Calculated properties

At the revPBE level, a sheet of TiFeCl6 shows a formation energy of -1.27 eV per atom.